Calculated properties

1. InGaZnO4 quenched into the amorphous state at 3 K ps⁻¹, O atom (bonded to 1 In, 1 Ga and 2 Zn; 2.74 Å from the defect) at an O vacancy holding one H (charge +1; as H on metal; the missing O was bonded to 2 Ga and 1 Zn; nearest metals Ga at 1.8 Å, Ga at 2.0 Å, Zn at 2.7 Å, Zn at 2.9 Å and Zn at 3.2 Å): LAK on r²SCAN geometries (remark: such values missed their lab check; a learned potential made the glass; the sign means little, as η is near 1) quadrupole coupling C_Q of ¹⁷O 2.46 MHz